Simulation summary

formula & symmetry & case & theory & remark & oxygen-17 hyperfine interaction tensor eigenvalue closest to zero [MHz] & ¹⁷O principal hyperfine coupling constant (middle by magnitude) [MHz] & ¹⁷O HFC principal value Aii (greatest in magnitude) [MHz] & core-polarisation term of the isotropic ¹⁷O HFCC [MHz] \\
\hline
monoclinic hafnium(IV) oxide & - & Cr_Hf defect, charge +1, spin 1/2, about C1 symmetry, nucleus: O with 1 Cr at 2.08 Å and 3 Hf at 2.17 to 2.44 Å, 2.08 Å from the atom with the most spin & DFT-HSE06 & - & 2.71 & -6.85 & 14.1 & -2.29 \\
alpha-quartz silicon(IV) oxide & - & Be_Si defect, charge -1, spin 1/2, about C1 symmetry, nucleus: O with 2 Si at 1.61 to 1.63 Å, 4.8 Å from the atom with the most spin & DFT-HSE06 & - & -4.00 & -4.09 & -15.8 & 2.98 \\
InGaZnO4 (indium gallium zinc oxide) & P2/m, no. 10 & (Va_Ga + Si_Ga) complex, Ga and Zn ordered in rows, charge -1, spin 1/2, about C1 symmetry, nucleus: O with 1 Ga at 1.89 Å and 1 Zn at 2.00 Å, with the most spin & DFT-HSE06 & this charge is never the stable one & 75.8 & 76.9 & -288 & 105 \\
sapphire (aluminum(III) oxide) & - & Fe_Al defect, charge +2, spin 3/2, about C3 symmetry, nucleus: O with 4 Al at 1.84 to 2.00 Å, 3.48 Å from the atom with the most spin, mean of 3 alike & DFT-HSE06 & - & -0.03 & -0.04 & -1.97 & 0.32 \\